Formula; System; Method; Remark; Segregation energy from the same sort of site in bulk Al3Sc (negative if bound) (most stable site) [eV]
S_Sc substitution at the Σ5 (210)[001] STGB in Cu3Au-type Al3Sc; 0.89 solute atoms per nm²; DFT (PBEsol); not checked against measurements; -1.28